Calculated properties

r2SCAN on HSE06 geometries predicts that Pt on Sn's site in rutile SnO2 in P42/mnm (charge +1, spin 1/2, about D2h symmetry, nucleus: Sn with 6 O at 2.06 to 2.07 Å, 5.87 Å from the atom with the most spin, mean of 4 alike) (remark: the isotropic part lacks core polarization) has a Fermi contact term of the ¹¹⁹Sn hyperfine interaction of 3.38 MHz and an A_dip(¹¹⁹Sn) (A∥ = A_iso + 2A_dip) of -0.05 MHz.